Compound  System  Functional  Remark  per-cell infrared absorption intensity for light polarized normal to the surface [km/mol]
α-cristobalite SiO2(101) with a single-silanol density of 4.9 nm⁻²  band of the O-H stretch of weakly hydrogen-bonded OH bonded to Si (the higher in wavenumber of 2 such; 2 modes per cell) at the reacting site before the step O-H* + Hf(NEtMe)4 → O-Hf(NEtMe)3* + HNEtMe, supercell cross-section 1.6 nm²  PBEsol  not checked against measurements  3.4